DFT results

crystal & case & theory & remark & result \\
\hline
stack of 5 WSe$_2$ monolayers arranged as AbA BaB AcA BaB AbA & stacking listed bottom to top, anions in uppercase & HSE06 on r2SCAN+rVV10 geometries & not checked against measurements & valence band maximum relative to the vacuum above (at Γ) -5.223 eV; share of the valence band maximum on layer 1 from the bottom 4 %; share of the valence band maximum on layer 2 from the bottom 25 %; share of the valence band maximum on layer 3 from the bottom 42 %; share of the valence band maximum on layer 4 from the bottom 25 %; share of the valence band maximum on layer 5 from the bottom 4 % \\
a 5-layer stack of BN in Ab Ca Ac Ca Ab stacking & sites lettered from the bottom, anions in capitals & optB86b-vdW & not checked against measurements & valence band maximum relative to the vacuum above -5.870 eV; conduction band minimum relative to the vacuum above -1.599 eV \\